Ca$_{3}$Pd$_{7}$Ag$_{2}$ (space group C2/m, No. 12), $\mathrm{V_{Ca}}^{0}$ (16-fold site), 36-atom host supercell by DFT-r2SCAN → mean outward relaxation of the nearest neighbours around the defect -0.086 angstrom, max. displacement of host atoms 1.022 angstrom
ScZrCu$_{10}$ (space group Pmmm, No. 47), $\mathrm{V_{Cu}}^{0}$ (site 4 of 5), 24-atom host supercell by DFT-r2SCAN → mean outward relaxation of the nearest neighbours around the defect -0.028 angstrom, max. displacement of host atoms 0.072 angstrom
Ga$_{3}$AlN$_{2}$As$_{2}$ (space group Pm, No. 6), $\mathrm{Al_{As}}^{0}$ (next to 1 Al and 3 Ga), 32-atom host supercell by DFT-r2SCAN → mean outward relaxation of the nearest neighbours around the defect -0.088 angstrom, max. displacement of host atoms 0.573 angstrom
K$_{2}$IrF$_{6}$ (space group P$\bar{3}$m1, No. 164), $\mathrm{V_{F}}^{0}$, 27-atom host supercell by DFT-r2SCAN → mean outward relaxation of the nearest neighbours around the defect -0.009 angstrom, max. displacement of host atoms 0.407 angstrom